Simulation summary

With LAK on r2SCAN geometries, we obtain for an O atom (neighbours Zn at 1.94 Å (which has 4 O), Zn at 2.00 Å (3 O), Zn at 2.00 Å (4 O), Zn at 2.13 Å (4 O); 2.59 Å from the defect) at an O vacancy (charge 0; the missing O was bonded to 4 Zn; nearest metals Zn at 1.6 Å, Zn at 1.8 Å, Zn at 1.9 Å, Zn at 2.1 Å and Zn at 3.5 Å) in amorphous In-Zn oxide (In:Zn = 1:3) (remark: such values missed their lab check; a learned potential made the glass) a ¹⁷O quadrupole coupling constant (C_Q) of -1.93 MHz and a ηQ of 0.27.
With r2SCAN on r2SCAN+rVV10 geometries, we obtain for a free-standing (211) slab of antipolar orthorhombic (Pbca) HfO₂ with 5 cation layers (orientation referred to a 10.0 Å × 5.2 Å × 5.0 Å cell, in-plane strain εxx = εyy = +3%, uncovered faces) (remark: not checked against measurements; it may have no barrier to the lower form; only metastable) a surface formation energy (mean of both faces, relative to the equally strained crystal) of 1.48 J/m^2, a total energy referenced to the zero-strain bulk monoclinic phase (space group P21/c) of 545.8 meV per cation and an unsigned vacuum potential jump ΔV_vac between opposite faces of 0.70 eV.
Calculations on a platinum-for-gallium substitution in zinc-blende gallium phosphide (charge +1, spin 1, about Cs symmetry, nucleus: P with 4 Ga at 2.35 to 2.36 Å, 5.96 Å from the atom with the most spin, mean of 2 alike) with PBEsol on HSE06 geometries (remark: the ground state is unsure) yield a local spin population from Voronoi analysis of 0.037 electrons.
Calculations on interstitial H near the interface of amorphous HfO2 on monolayer MoS2 (0.5 Å into the amorphous HfO2 from interface 2, bonded to 1 O at charge +1, bonded to 1 Hf at charge -1, Fermi level at the VBM of monolayer MoS2, against H2 molecules) with HSE06+D3(BJ) (remark: one site in one model; not checked against measurements) yield a defect formation energy E_f for q = +1 of -2.87 eV and a defect formation energy E_f for q = -1 of 3.40 eV.
Calculations on a fluorine-for-oxygen substitution complexed with a carbon-for-oxygen substitution in ordered Hf₀.₅Zr₀.₅O₂ (Pc) (polar orthorhombic phase, Hf and Zr in alternate (001) planes, charge -2, spin 1/2, on the O site with 1 Hf and 2 Zr at a mean 2.11 Å and the O site with 2 Hf and 2 Zr at a mean 2.19 Å, about C1 symmetry, nucleus: F with 2 Zr at 2.14 to 2.37 Å and 1 Hf at 2.27 Å, part of the defect, 2.14 Å from the atom with the most spin) with PBEsol on HSE06 geometries yield a local spin population from Voronoi analysis of 0.015 electrons.
Calculations on Ru(CH₂CHCHCH₂)(CO)₃* → Ru(CH₂CHCHCH)(CO)₃* + H* on Ru(0001) already carrying 7.5 × 10¹⁴ NH/cm² (slab cell with a surface area of 1.59 nm²) with rev-vdW-DF2 (remark: this method missed its lab check on clean surfaces' barriers; the layer has a lower arrangement that the search missed) yield a transition-state energy relative to the gas-phase reactant of -2.39 eV.
With rev-vdW-DF2 on r2SCAN+rVV10 geometries, we obtain for one N2 molecule in TiSi₂O₆ glass (at one cell's bottleneck, in a ring of 1 Ti, 7 Si and 8 O atoms, centred 1.7 Å from the nearest atom of the undisturbed glass, closest contact N to O 2.64 Å) (remark: not checked against measurements; a learned potential made the glass) a permeation energy barrier ΔE_perm (top of the easiest pathway through the glass, with the free gas as zero) of 1.19 eV and a migration barrier from the lowest-energy site to the highest saddle point on the most favorable path through the glass of 1.55 eV.
With binary-encounter-Bethe (BEB) theory on G0W0 levels//ωB97X-D3(BJ), we obtain for gaseous Mo(C2H4)(CO)3 (name: tricarbonyl(ethylene)molybdenum) (remark: not checked against measurements) a total electron ionization cross section at 8 eV of 0.0913 Å², a total electron ionization cross section at 10 eV of 1.12 Å², a total electron ionization cross section at 12 eV of 2.23 Å², a total electron ionization cross section at 15 eV of 4.01 Å², a total electron ionization cross section at 20 eV of 8.37 Å² and a total electron ionization cross section at 30 eV of 14.8 Å².
With r2SCAN meta-GGA, we obtain for an O atom (bonded to 1 In and 3 Zn; 3.26 Å from the defect) at an O vacancy holding one H (charge +1; as H on metal; the missing O was bonded to 1 Ga and 2 Zn; nearest metals Ga at 1.8 Å, Zn at 2.1 Å, Zn at 2.8 Å, Zn at 3.2 Å and Zn at 3.3 Å) in amorphous In-Ga-Zn-O (In:Ga:Zn = 1:1:4) (remark: such values missed their lab check; a learned potential made the glass) a ¹⁷O quadrupole coupling constant (C_Q) of 3.73 MHz and a ηQ of 0.79.
With r2SCAN meta-GGA, we obtain for the Σ5 (310)[001] symmetric tilt grain boundary in fcc Cu (pulled along its normal at 0 K with the lateral lattice held, 40-site bicrystal 3.6 Å across at its narrowest with boundaries 12 Å apart, 520 eV cutoff) (remark: not checked against measurements; usually a few % past an instability) a theoretical tensile strength from the maximum of the normal stress–strain curve of 17.6 GPa.
Calculations on an O atom (bonded to 1 Ga and 2 Zn; 3.08 Å from the defect) at interstitial H (charge -1; as a hydroxyl; nearest metals Zn at 2.4 Å, Zn at 2.5 Å, Ga at 2.6 Å, Zn at 2.7 Å and Ga at 2.9 Å) in amorphous gallium-zinc oxide (1:1 Ga:Zn) with HSE06 on r2SCAN geometries (remark: such values missed their lab check; a learned potential made the glass; metals trap two of the electrons) yield a ¹⁷O quadrupole coupling constant (C_Q) of 4.12 MHz.
Calculations on an O atom (bonded to 1 Ga and 3 Zn; 2.87 Å from the defect) at interstitial H (charge -1; as a hydroxyl; nearest metals Ga at 2.3 Å, Zn at 2.4 Å, Zn at 2.6 Å, Zn at 2.7 Å and Zn at 3.0 Å) in amorphous gallium-zinc oxide (1:2 Ga:Zn) with r2SCAN meta-GGA (remark: not checked against measurements; a learned potential made the glass; metals trap two of the electrons, and in HSE06 such forms are almost never as stable as charge +1; includes a lasting rearrangement of the glass; without the cell's charged background, about 0.2 eV higher per unit of positive charge; with the core hole its sign may differ) yield an initial-state O 1s binding energy relative to the average for oxygen in the defect-free film of 0.04 eV and an initial-state ΔBE(O 1s) vs. the same atom without the defect of 0.26 eV.